Calculated properties

| Crystal | System | Theory | Remark | ΔEr (each adsorbed species calculated separately) [eV] |
|---|---|---|---|---|
| the reaction Ir(cod)(Cp)* → Ir(cod)* + (Cp)* on Ir(211) | cod: 1,5-cyclooctadiene | RPBE//rev-vdW-DF2 | this method puts whole depositions too far uphill; an adsorbate's ring lies on the surface, and has nearly left its metal | -1.98 |
| the reaction HI* → H* + I* on Ru(0001) precovered with 2.9 tmm per nm² | 1.02 nm² cell, tmm: trimethylenemethane | rev-vdW-DF2 | not checked against measurements | -2.23 |